When a pseudomorphic Pt overlayer on clean cubic TaN(100) is calculated with RPBE (remark: the same calculation in r2SCAN+rVV10 missed its lab check on wetting; a layer relaxed to another structure in this method; includes a change of the substrate itself; a soft, vacancy-free slab, unlike the real crystal), the incremental formation energy per atom of layer 3 vs. unstrained bulk metal is 0.20 eV.